First-principles data

At the ωB97M-V//r2SCAN+rVV10 level, SiH3(NMe2) adsorbed on amorphous Si2N2O with 1.7 NH2, 3.4 OH and 3.4 NH per nm² (molecular adsorbate, areal density 0.85 nm⁻²) (remark: not checked against measurements; one small patch, and a learned potential made the glass; the surface is metastable, as it has a lower form) shows an adsorption energy (negative if bound) of -0.64 eV.
According to ωB97M-V//ωB97X-D3(BJ), the loss of H⁻ from PHF on gas-phase electron attachment to leave neutral PF (remark: not checked against measurements) has a 0 K thermochemical limit for the reaction of 2.35 eV.
According to harmonic transition-state theory on r2SCAN+rVV10//rev-vdW-DF2, the reaction of adsorbed MoO(NH2)Cl2 to form adsorbed MoO(HCl)(NH)Cl at the molybdenum/nitrogen-terminated (001) face of beta-phase Mo2N (remark: the same calculation in rev-vdW-DF2 missed its lab check on barriers) has a 200 °C forward rate constant, log10(k/s⁻¹) of -15.6, a 300 °C forward rate constant, log10(k/s⁻¹) of -10.5, a 400 °C forward rate constant, log10(k/s⁻¹) of -6.8 and a log10(k_rev/s⁻¹) at 300 °C of 10.2.
At the HSE06//r2SCAN+rVV10 level, the removal of one surface atom as H2O(g) on surface of amorphous Al2O3, initially clean, with HF adsorbed at an areal density of 14.4 nm⁻² (1.11 nm² supercell) (remark: not checked against measurements; a rebuilt layer, which a real surface needn't reach; an upper bound; one patch of a glass that a learned potential made; the slab may be too thin) shows an energy required for removal at the least strongly held site found, any ligands being taken from the surface of 0.64 eV.
At the harmonic transition-state theory on RPBE//rev-vdW-DF2 level, the reaction Ru(cyclo[C(CHCH3)CHCHCHCHCH])(chd)* → Ru(chd)* + cyclo[C(CHCH3)CHCHCHCHCH]* on Ru(0001) (chd: 1,3-cyclohexadiene) (remark: close to its periodic image, so may depend on the cell's size; the barrier may be far too high, as the path may not begin at the reactant's lowest pose; no saddle, as the path falls straight to the products) shows a 200 °C forward rate constant, log10(k/s⁻¹) of 11.9, a 300 °C forward rate constant, log10(k/s⁻¹) of 12.1, a 400 °C forward rate constant, log10(k/s⁻¹) of 12.3 and a log10 of the site-normalized backward rate constant in s⁻¹ at unit coverages, 300 °C of 3.1.
According to r2SCAN on HSE06 geometries, O_i–Va_Si in 4H-SiC (4H polytype, charge +1, spin 1/2, on the hexagonal site of Si, about Cs symmetry, nucleus: C with 4 Si at 1.88 to 1.89 Å, 2.89 Å from the atom with the most spin) (remark: a lower, rearranged state exists) has a ∫(ρ↑ − ρ↓) dV over the atom's Voronoi cell of 0.041 electrons.
At the r2SCAN+rVV10 level, B-doped layered hexagonal GaN (16.7% of cation sites, layers held flat) (lattice-matched in plane to wurtzite (0001), biaxially strained by -1%, one SQS supercell (Ga40B8N48)) shows a cell volume divided by the number of cation sites of 21.91 Å³, a c/a axial ratio of 1.802 and a half the trace of the in-plane stress tensor (tensile positive) of -13.0 GPa.
According to ωB97X-D3(BJ), MoOF4 + SiCl2 → MoO(SiCl2F)F3 (insertion, gas phase) has a reacting Mo-F bond length in reactant 1 of 1.84 Å, a Mayer bond order in reactant 1 of the Mo–F bond involved in the reaction of 0.90 and a net charge on the Mo atom in reactant 1 by Hirshfeld partitioning of 1.13 e.
According to RPBE//r2SCAN+rVV10, the removal of one surface atom as SiBr3(g) on Br-adsorbed Si(100) (θ = 10.2 Br/nm², clean starting surface: p(2×2), buckled dimers) (1.18 nm² supercell) (remark: not checked against measurements; a rebuilt layer, which a real surface needn't reach; an upper bound) has an energy required for removal at the least strongly held site found, any ligands being taken from the surface of 1.08 eV.
According to a collision-limit estimate on PBE0-D3(BJ), the gas-phase reaction IrCp(vtms)(CO) → IrCp(CO) + SiMe3(vinyl) (vtms: vinyltrimethylsilane) (remark: not checked against measurements; a ground state's spin is unsure) has an upper limit of log10 k∞ (k∞ in s⁻¹) at 200 °C of -7.8, an upper limit of log10 k∞ (k∞ in s⁻¹) at 300 °C of -2.8 and an upper limit of log10 k∞ (k∞ in s⁻¹) at 400 °C of 0.8.
According to HSE, missing O atom with S added, near the boundary of amorphous SiO2 on amorphous InGaZnO4 (model 2) (0.4 Å from interface 1 on the amorphous SiO2 side) (remark: one site in one model; shallow levels aren't counted; includes a wider rearrangement of the stack) has a stable charge state q at EF = EV (amorphous InGaZnO4) of 3 e and a charge state of lowest formation energy at the conduction band minimum of amorphous InGaZnO4 of 0.00 e.
According to ωB97X-D3(BJ), the gas-phase reaction Si(CH3)3(OCH3) + cyclo[OSiH2OSiH2OSiH2] → Si(CH3)3(OSiH2OSiH2OSiH2OCH3) (second reactant: a molecular model of a siloxane ring of three Si; surface modeled: silica) has a reacting Si-O bond length in reactant 1 of 1.66 Å, a Mayer bond order in reactant 1 of the Si–O bond involved in the reaction of 1.12, a net charge on the Si atom in reactant 1 by Hirshfeld partitioning of 0.43 e, a d(Si–O) of the reacting bond in the second reactant of 1.64 Å, a MBO of the reacting Si–O bond in reactant 2 of 1.11 and a q_Hirshfeld(Si) at the reaction site in reactant 2 of 0.51 e.
According to r2SCAN+rVV10, a B_S center in ordered GeSe0.75S0.25 (P-1) (ordered alloy) has a Q_Bader(B), q = +1 of -0.17 e, a Q_Bader(B), q = -1 of -0.59 e, a Q_Bader(B), q = -2 of -0.66 e and a Q_Bader(B), q = -3 of -0.75 e.
According to transition-state theory on HSE06-D3(BJ)//r2SCAN+rVV10, the reaction pyridine → C5H4N* + H* (by C-H scission) on wurtzite CoO(0001) with 5.7 bridging OH per nm² (a model of cobalt's native oxide) (1.40 nm² cell, gas at 10 Pa) (remark: r2SCAN+rVV10 missed its lab check on sticking probabilities; a lower path may exist; includes a rearrangement of the surface; other bonds change too) has an Arrhenius activation energy for reaction from the adsorbed state (250 °C) of 1.00 eV, a log k (base 10, k in s⁻¹) for the surface reaction from the adsorbed state at 250 °C of 3.3 and a log10(forward TOF / s⁻¹) at 250 °C, without the back reaction of -0.1.
At the one-shot HSE06 on r2SCAN+rVV10 orbitals and geometries level, a free-standing (001) film of 6 cation layers cut from polar orthorhombic (Pca21) Hf0.5Zr0.5O2 (polar axis c, Hf and Zr in alternate planes, 1×2 cell, with 2 × (OH⁻ added on the positive face and H⁺ added on the negative face), doped with 1 La for Hf and 1 interstitial H per 53 Å² cell, dopants in the outermost cation layer at the polarization's positive face) (remark: not checked against measurements) shows an E_sol (from H2O and hexagonal La2O3, releasing m-HfO2) of -1.762 eV per La.
According to ωB97M-V/SMD//B3LYP-D4, the aqueous cleavage of the Si-B bond of Si(OH)3-BH3⁻ (a cluster model of boron-doped silicon) by HF2⁻ (direct mechanism with no adduct intermediate, 3 additional explicit waters, etchant concentration 1 mol/L) (remark: this method missed its lab check; continuum solvation is poor at so high a charge) has an Eel(reactant complex) − Eel(separated reactants) of -47.9 kJ mol⁻¹, an electronic energy of the first transition state relative to the separated reactants (H transfer) of 35.2 kJ/mol, an electronic energy of the intermediate relative to the separated reactants (with the bond whole) of -17.7 kJ/mol, an electronic energy of the second transition state relative to the separated reactants (Si-F forms and Si-B breaks) of 3.0 kJ/mol and an electronic energy change from the isolated reactants to the product complex of -156.9 kJ mol⁻¹.